Calculated properties

InGa₂P₃ (Imm2, orthorhombic)
functional: PBEsol
calculated bandgap: 1.22 eV